First-principles data

- manganese chromium oxide (Mn₃Cr₂O₈) (space group P1): r²SCAN density 5.17 g/cm³, energy above competing phases 43 meV/atom, cohesive energy 5.19 eV/atom